Crystal & Case & Theory & Remark & Result \\
\hline
SiO2(101) in the α-cristobalite phase functionalized with Si-H groups at 4.9 nm⁻² & reaction BuSH → SBu* + H* (by S-H scission, opening one of the surface's Si-O bonds; BuSH = butanethiol), 1.63 nm² cell, gas at 10 Pa & transition-state theory on rev-vdW-DF2//r2SCAN+rVV10 & this method missed its lab check on sticking probabilities; with estimated vibrations & lg(k/s⁻¹) for the reaction starting from the adsorbed state, 250 °C -4.4 \\
Al(CH3CH(CH2)CH3)2F adsorbate on the (110) face of RhAl terminated by aluminum and rhodium & - & detailed balance with unit sticking on rev-vdW-DF2 & this method missed its lab check on binding energies & desorption rate constant at 200 °C, log10(k/s⁻¹) -3.2; desorption rate constant at 300 °C, log10(k/s⁻¹) 0.8; desorption rate constant at 400 °C, log10(k/s⁻¹) 3.5 \\